DFT results

crystal	space group	system	theory	remark	result
Ta5Cu	C2/m, No. 12	-	GGA-PBEsol	-	bulk modulus B 202 GPa
TaWSSe3	P-3m1, No. 164	substitutional P on the Se site (P(Se)) (site 2 of 3), 1 out of 18	r²SCAN+D3(BJ)	-	substitution energy E_sub 1.45 eV
Rh4CuNi3Al4	Amm2, No. 38	-	SevenNet-l3i5 (machine-learned potential)	-	bulk modulus B 118 GPa
Sn4S6SeTe	P3m1, No. 156	neutral Se on the Sn site (Se(Sn)) (site 4 of 4), supercell size: 36 atoms, reference: pure elements	rVV10	-	defect formation enthalpy ΔH_f 2.09 eV
LaRh3In4	Im-3m, No. 229	-	LDA+SOC	doubtful: it includes the strain energy of another functional's geometry	enthalpy of mixing ΔH_mix from the Pm-3m end members RhIn and LaIn 522.6 meV per atom
Rb2MgHF3	-	(100) slab, t_film ≈ 10 Å, surface ∥ parent {100}_tet, K replacing the outermost Rb	HSEsol	-	theoretical bandgap 4.92 eV
BaCdOPo	P63mc, No. 186	-	GGA-PBEsol	-	atomic volume 28.6 Å³/atom
Sc4As3Se	Cmmm, No. 65	neutral vacancy on the Se sublattice (V(Se)), supercell size: 32 atoms, reference: pure elements	DFT-LDA	doubtful: it includes the strain energy of another functional's geometry	defect formation enthalpy ΔH_f 4.47 eV